Computed values

Within DD-PBE0, Rb2HgTe [Fm-3m] is found to have a computed minimum direct band gap of 2.730 eV.
ordered MgS0.5Te0.5 [P3m1] was studied in evGW0@r2SCAN, where its computed minimum direct band gap equals 3.266 eV.
Cs4TeSeS4 [Cm] was studied in hybrid DFT (HSE06), where its computed minimum direct band gap equals 2.151 eV.
ZnPb3Te4 [R3m] was studied in LDA (VWN), where its computed minimum direct band gap equals 1.085 eV.
AlB7N8 [P3m1] ((0001) in-plane biaxial strain of +0.5%) was studied in hybrid DFT (HSE06), where its computed minimum direct band gap equals 6.322 eV.
B5P3Sb2 [R3m] ((0001) in-plane biaxial strain of +2%) was studied in DFT (LDA), where its computed minimum direct band gap equals 0.976 eV.
Within hybrid DFT (HSE06), ordered SnS0.4Te0.6 [Cm] is found to have a computed minimum direct band gap of 0.359 eV and a direction-averaged hole mass m_h (harmonic mean) of 0.087 m_e.
Ca2NF [R-3m] was studied in hybrid DFT (HSE06), where its computed minimum direct band gap equals 3.096 eV.
Hg4SSe2Te [Pmm2] was studied in r2SCAN0, where its computed minimum direct band gap equals 0.641 eV.
Within hybrid DFT (HSE06), Cu2Tl2Se3S [C2] (under 4 GPa) is found to have a computed minimum direct band gap of 0.154 eV.
3R-MoS2 [R3m] (under 4 GPa) was studied in DFT (LDA), where its computed minimum direct band gap equals 1.907 eV.
RbAgF2 [R-3m] was studied in HSEsol, where its computed minimum direct band gap equals 5.227 eV.